bond scission of adsorbed HCO that gives CH* and O* on copper (111)
functional: harmonic transition-state theory on rev-vdW-DF2
remark: this method missed its lab check on barriers
log10 of the rate constant of the forward reaction in s⁻¹ at 200 °C: -3.7
log10 of the rate constant of the forward reaction in s⁻¹ at 300 °C: -0.9
log10 of the rate constant of the forward reaction in s⁻¹ at 400 °C: 1.0
log10 of the backward rate constant in site⁻¹ s⁻¹ at 300 °C and unit coverages: 5.2

bare a-InGaZnO4, C atom (bonded to 2 H, C and Al; C-C 1.53 Å, C-Al 1.96 Å) of intact adsorbed AlEt3, surface coverage 0.86 nm⁻²
functional: r2SCAN+rVV10
remark: one small patch, and a learned potential made the glass; at best metastable, as a reacted form is lower
C-H bond distance: 1.10 Å
height above the topmost non-hydrogen atom of the adsorbate-free surface: 0.4 Å

dissociation of gaseous Pd(PF3)3 into Pd(PF3)2 and PF3
functional: B2GP-PLYP-D3(BJ)//ωB97X-D3(BJ)
remark: not checked against measurements
D_0: 1.11 eV

clean Ru(0001), C atom (bonded to 3 H and C; one of 2 alike) of intact adsorbed tricarbonyl(2,3-dimethylbutadiene)ruthenium, surface coverage 0.99 nm⁻²
functional: r2SCAN on r2SCAN+rVV10 geometries
remark: at best metastable, as a reacted form is lower; the hole is probably overscreened in this small cell; a charge-transfer final state, so the main line may lie higher
C Bader charge (core-hole state, incl. hole charge): -1.12 e
Bader electrons gained by the adsorbate upon core-hole creation (overestimates the charge transfer): 0.72

the transition state in the aqueous cleavage of the Si-H bond of Si(SiH3)3-H (a cluster model of silicon) by F⁻, 3 further explicit waters, etchant at 1 mol/L, direct path with no adduct; at this point: Si-F forms, Si-H breaks and H transfer
functional: B3LYP-D4/C-PCM
distance between the central Si and the leaving H: 2.386 Å
imaginary frequency magnitude: 147 cm⁻¹
length of the forming Si–F bond: 1.685 Å
angle between the forming bond and the leaving-group bond: 172 °

(101)-oriented alpha-cristobalite SiO2 with 4.9 surface NH2 sites per nm², band of the antisymmetric N-H stretch of weakly hydrogen-bonded NH2 bonded to Si (3 modes per cell) at the reacting site before the step N-H* + Hf(NEtMe)4 → N-Hf(NEtMe)3* + HNEtMe, lateral cell size 1.6 nm²
functional: r2SCAN+rVV10
remark: not checked against measurements; one of several forms of this termination
out-of-plane IR intensity per cell: 16 km/mol

4H-CSi (space group P6_3mc), point defect Sc_{C}, 2b site, CN = 4 (Si), d_avg = 1.88 Å
functional: r2SCAN with HSE06 band edges
remark: a further charge may be stable; this method missed its lab check
maximum stable charge state: 3 e
lowest charge state that is stable: 0.00 e

Ir/Mo(110), single adatom at a close-packed step
functional: transition-state theory on r2SCAN+rVV10
remark: this method missed its lab check on barriers; the slab's magnetism may be an artefact; the prefactor is assumed, and may be tenfold off
interlayer mass-transport rate per path, exchange mechanism, downward, at 25 °C: 0.00056 s⁻¹
interlayer mass-transport rate per path, exchange mechanism, downward, at 100 °C: 0.67 s⁻¹
interlayer mass-transport rate per path, exchange mechanism, downward, at 250 °C: 2200 s⁻¹
interlayer mass-transport rate per path, exchange mechanism, downward, at 400 °C: 190000 s⁻¹